Simulation summary

[rev-vdW-DF2] CH₃NH₂/t-WSi₂(112) (Si-terminated) (remark: this method missed its lab check on binding energies): harmonic-oscillator adsorption free energy at 10 Pa, 200 °C = -0.01 eV, harmonic-oscillator adsorption free energy at 10 Pa, 300 °C = 0.23 eV, harmonic-oscillator adsorption free energy at 10 Pa, 400 °C = 0.48 eV
[optB88-vdW//rev-vdW-DF2] AlH3(N(CH3)3) adsorbed on Al/Co-terminated CoAl(110) (remark: the same calculation in rev-vdW-DF2 missed its lab check on binding energies): harmonic-oscillator adsorption free energy at 10 Pa, 200 °C = -1.99 eV, harmonic-oscillator adsorption free energy at 10 Pa, 300 °C = -1.73 eV, harmonic-oscillator adsorption free energy at 10 Pa, 400 °C = -1.47 eV
[optB88-vdW//rev-vdW-DF2] CH₃C(CH₃)O adsorbate on Ni(111) (remark: the same calculation in rev-vdW-DF2 missed its lab check on binding energies): harmonic-oscillator adsorption free energy at 10 Pa, 200 °C = 0.55 eV, harmonic-oscillator adsorption free energy at 10 Pa, 300 °C = 0.83 eV, harmonic-oscillator adsorption free energy at 10 Pa, 400 °C = 1.11 eV
[rev-vdW-DF2] Si-terminated (101̄1) slab of hexagonal MoSi₂ with adsorbed cyclic CH(SiCl₃)CHCHCHCH (remark: this method missed its lab check on binding energies): harmonic-oscillator adsorption free energy at 10 Pa, 200 °C = 0.09 eV, harmonic-oscillator adsorption free energy at 10 Pa, 300 °C = 0.39 eV, harmonic-oscillator adsorption free energy at 10 Pa, 400 °C = 0.69 eV
[RPBE//rev-vdW-DF2] O₂ adsorbate on Rh(211) (remark: the same calculation in rev-vdW-DF2 missed its lab check on binding energies; some starts fell apart, so it may be short-lived): harmonic-oscillator adsorption free energy at 10 Pa, 200 °C = -0.43 eV, harmonic-oscillator adsorption free energy at 10 Pa, 300 °C = -0.19 eV, harmonic-oscillator adsorption free energy at 10 Pa, 400 °C = 0.06 eV
[RPBE//rev-vdW-DF2] atomic Cl adsorbed on Si-terminated ZrSi2(021) (axes c < a < b) (remark: the same calculation in rev-vdW-DF2 missed its lab check on binding energies): harmonic-oscillator adsorption free energy at 10 Pa, 200 °C = -2.42 eV, harmonic-oscillator adsorption free energy at 10 Pa, 300 °C = -2.22 eV, harmonic-oscillator adsorption free energy at 10 Pa, 400 °C = -2.01 eV
[optB88-vdW//rev-vdW-DF2] BH2Br adsorbed on Mo(321) (remark: the same calculation in rev-vdW-DF2 missed its lab check on binding energies; some starts fell apart, so it may be short-lived): harmonic-oscillator adsorption free energy at 10 Pa, 200 °C = -1.54 eV, harmonic-oscillator adsorption free energy at 10 Pa, 300 °C = -1.28 eV, harmonic-oscillator adsorption free energy at 10 Pa, 400 °C = -1.02 eV
[r2SCAN+rVV10//rev-vdW-DF2] SiBr₃I adsorbate on the Si termination of TiSi(210) (axis convention b < c < a) (remark: the same calculation in rev-vdW-DF2 missed its lab check on binding energies; some starts fell apart, so it may be short-lived): harmonic-oscillator adsorption free energy at 10 Pa, 200 °C = 0.40 eV, harmonic-oscillator adsorption free energy at 10 Pa, 300 °C = 0.66 eV, harmonic-oscillator adsorption free energy at 10 Pa, 400 °C = 0.92 eV
[rev-vdW-DF2] Al(CH3)2Cp adsorbed on Al-terminated γ-TiAl(110) (remark: this method missed its lab check on binding energies; some starts fell apart, so it may be short-lived): harmonic-oscillator adsorption free energy at 10 Pa, 200 °C = 0.35 eV, harmonic-oscillator adsorption free energy at 10 Pa, 300 °C = 0.66 eV, harmonic-oscillator adsorption free energy at 10 Pa, 400 °C = 0.95 eV
[RPBE//rev-vdW-DF2] SiF₂ adsorbed on Si-terminated PtSi(011) (axes b < a < c) (remark: the same calculation in rev-vdW-DF2 missed its lab check on binding energies): harmonic-oscillator adsorption free energy at 10 Pa, 200 °C = -0.14 eV, harmonic-oscillator adsorption free energy at 10 Pa, 300 °C = 0.11 eV, harmonic-oscillator adsorption free energy at 10 Pa, 400 °C = 0.37 eV
[rev-vdW-DF2] HCl adspecies on the Al termination of Al₃Ti(110) (remark: this method missed its lab check on binding energies): harmonic-oscillator adsorption free energy at 10 Pa, 200 °C = 0.67 eV, harmonic-oscillator adsorption free energy at 10 Pa, 300 °C = 0.86 eV, harmonic-oscillator adsorption free energy at 10 Pa, 400 °C = 1.04 eV
[r2SCAN+rVV10//rev-vdW-DF2] (CH₃)₃CNH₂ adsorbate on Ir(111) (remark: the same calculation in rev-vdW-DF2 missed its lab check on binding energies): harmonic-oscillator adsorption free energy at 10 Pa, 200 °C = -0.48 eV, harmonic-oscillator adsorption free energy at 10 Pa, 300 °C = -0.21 eV, harmonic-oscillator adsorption free energy at 10 Pa, 400 °C = 0.06 eV
[optB88-vdW//rev-vdW-DF2] Ti(CH3)2Cp2 adsorbed on Si-terminated C49-TiSi2(021) (axes a < c < b) (remark: the same calculation in rev-vdW-DF2 missed its lab check on binding energies): harmonic-oscillator adsorption free energy at 10 Pa, 200 °C = 0.12 eV, harmonic-oscillator adsorption free energy at 10 Pa, 300 °C = 0.40 eV, harmonic-oscillator adsorption free energy at 10 Pa, 400 °C = 0.69 eV
[rev-vdW-DF2] cyclo[CH₂CH₂CH₂CHCH] bound to the Si termination of MnP-type RhSi(011) (indexed with b < a < c) (remark: this method missed its lab check on binding energies): harmonic-oscillator adsorption free energy at 10 Pa, 200 °C = 0.31 eV, harmonic-oscillator adsorption free energy at 10 Pa, 300 °C = 0.60 eV, harmonic-oscillator adsorption free energy at 10 Pa, 400 °C = 0.88 eV
[r2SCAN+rVV10//rev-vdW-DF2] PF3 adsorbed on Al/Rh-terminated RhAl(110) (remark: the same calculation in rev-vdW-DF2 missed its lab check on binding energies): harmonic-oscillator adsorption free energy at 10 Pa, 200 °C = -0.87 eV, harmonic-oscillator adsorption free energy at 10 Pa, 300 °C = -0.62 eV, harmonic-oscillator adsorption free energy at 10 Pa, 400 °C = -0.37 eV
[RPBE//rev-vdW-DF2] AlHI2 adsorbed on Al-terminated Al3Ta(110) (remark: the same calculation in rev-vdW-DF2 missed its lab check on binding energies): harmonic-oscillator adsorption free energy at 10 Pa, 200 °C = -0.33 eV, harmonic-oscillator adsorption free energy at 10 Pa, 300 °C = -0.05 eV, harmonic-oscillator adsorption free energy at 10 Pa, 400 °C = 0.22 eV